Computed values

hexagonal Li-Cu-Sn compound LiCu2Sn (P6_3/mmc), (10-10)-oriented surface, film thickness 10.9 Å
functional: GGA-PBE
work function Φ: 4.3 eV

fcc indium, (001)-oriented surface, film thickness 16.8 Å
functional: PW91
work function Φ: 3.9 eV
measured: In (tetragonal, I4/mmm): work function 4.12 eV

TiS2 (P-3m1), sheet, 2 layers
functional: DFT-LDA
work function Φ: 6.1 eV

monoclinic Hf3S2Se2Te2 (C2/m), two-dimensional (2D) nanosheet, 1L
functional: DFT-LDA
work function Φ: 5.2 eV